triclinic ordered In2Te1.5S1.5 (P1, triclinic) by DFT-PBEsol -> transverse speed of sound in a polycrystal 1.581 km/s, elastic Debye temperature 167.0 K
monoclinic Al1 Ga6 In4 N12 Sc1 (Cm, monoclinic) by MACE-MPA-0 (machine-learned potential) -> transverse speed of sound in a polycrystal 3.232 km/s, elastic Debye temperature 454.5 K
Ge5C3 (P-43m) by PW91 -> transverse speed of sound in a polycrystal 4.084 km/s, elastic Debye temperature 540.8 K
cubic C1 Si7 (P-43m, cubic) by Tersoff (force field) -> transverse speed of sound in a polycrystal 5.254 km/s, elastic Debye temperature 677.2 K
HfZrTa2Nb2N6 (Cm) by MACE-MPA-0 (machine-learned potential) -> transverse speed of sound in a polycrystal 3.816 km/s, elastic Debye temperature 566.7 K
rhombohedral Al3 In1 N1 Sb3 (R3m, rhombohedral) by MACE-MPA-0 (machine-learned potential) -> transverse speed of sound in a polycrystal 1.873 km/s, elastic Debye temperature 216.0 K
triclinic As1 Fe4 S4 Sb3 (P1, triclinic) by PET-OMat-S (machine-learned potential) -> transverse speed of sound in a polycrystal 3.572 km/s, elastic Debye temperature 467.6 K
cubic ordered AuAl1.25Ga0.75 (P-43m, cubic) by SevenNet-l3i5 (machine-learned potential) -> transverse speed of sound in a polycrystal 1.217 km/s, elastic Debye temperature 154.3 K
monoclinic As5 Fe3 Ni1 Sb3 (Pm, monoclinic) by PET-OMat-S (machine-learned potential) -> transverse speed of sound in a polycrystal 2.696 km/s, elastic Debye temperature 343.4 K
TaW3 (Fm-3m) by DFT-PBE -> transverse speed of sound in a polycrystal 2.567 km/s, elastic Debye temperature 335.4 K
CuGaSSe (Cc) by DFT-PBE -> transverse speed of sound in a polycrystal 2.564 km/s, elastic Debye temperature 309.5 K
Sr3Ca5In2Bi2 (Fmm2) by PET-OMat-S (machine-learned potential) -> transverse speed of sound in a polycrystal 1.710 km/s, elastic Debye temperature 170.7 K
monoclinic Al1 As3 Ga5 N3 (Pm, monoclinic) by DFT-PBEsol -> transverse speed of sound in a polycrystal 3.065 km/s, elastic Debye temperature 402.0 K
monoclinic Cd6 S1 Se1 Te4 (Cm, monoclinic) by Stillinger-Weber (force field) -> transverse speed of sound in a polycrystal 2.025 km/s, elastic Debye temperature 213.4 K
triclinic B3 Cs4 Ga1 Se12 (P1, triclinic) by SevenNet-0 (machine-learned potential) -> transverse speed of sound in a polycrystal 0.911 km/s, elastic Debye temperature 95.61 K
monoclinic Al1 As2 Ga3 P2 (Pm, monoclinic) by PET-OMAD-S (machine-learned potential) -> transverse speed of sound in a polycrystal 3.056 km/s, elastic Debye temperature 364.2 K
monoclinic Al1 In2 N8 Sc4 Y1 (C2/m, monoclinic) by PET-MAD-S 1.6 (machine-learned potential) -> transverse speed of sound in a polycrystal 4.634 km/s, elastic Debye temperature 673.3 K
rhombohedral Li16 Nb1 O1 P8 Ta1 (R3, rhombohedral) by MACE-MPA-0 (machine-learned potential) -> transverse speed of sound in a polycrystal 3.470 km/s, elastic Debye temperature 455.2 K
monoclinic potassium zinc cadmium oxide (K2ZnCdO3) (P2_1, monoclinic) by MACE-MPA-0 (machine-learned potential) -> transverse speed of sound in a polycrystal 2.398 km/s, elastic Debye temperature 307.8 K
Na4PdPtAs4 (C2/m) by PET-OMat-S (machine-learned potential) -> transverse speed of sound in a polycrystal 1.567 km/s, elastic Debye temperature 183.6 K
cubic Zr-Ti-Pd-Sn compound Zr3TiPd4Sn4 (P-43m, cubic) by MACE-MPA-0 (machine-learned potential) -> transverse speed of sound in a polycrystal 2.369 km/s, elastic Debye temperature 285.1 K
cubic ordered Mg0.75Cd0.25O (P-43m, cubic) by MACE-MPA-0 (machine-learned potential) -> transverse speed of sound in a polycrystal 3.055 km/s, elastic Debye temperature 430.4 K
triclinic B4 Br1 Cl1 La2 O8 (P1, triclinic) by MACE-MPA-0 (machine-learned potential) -> transverse speed of sound in a polycrystal 2.742 km/s, elastic Debye temperature 375.2 K
monoclinic O7 Sc2 Si1 Ti1 (Cm, monoclinic) by MACE-MPA-0 (machine-learned potential) -> transverse speed of sound in a polycrystal 4.193 km/s, elastic Debye temperature 599.4 K